adsorbed MoBr4 on Mo(110) with preadsorbed H at 10.7 atoms/nm², in-plane cell area 1.12 nm² by rev-vdW-DF2 (remark: it may split as it lands) => minimum Mo-Mo bond length between adsorbate and surface 2.56 Å, closest Br(ads)–Mo(surf) contact 2.74 Å, maximum Mo-Br bond length within the adsorbate 2.83 Å